Computed values

DFT-r2SCAN run on Sr3MnN3 (space group P63/m) finished: maximum magnetic moment on an individual atom = 1.29 Bohr magnetons, net magnetization = 0.18 T, absolute value of the spin polarization at E_F = 99 %, E(lowest non-FM order) − E(FM) = 16 meV per magnetic atom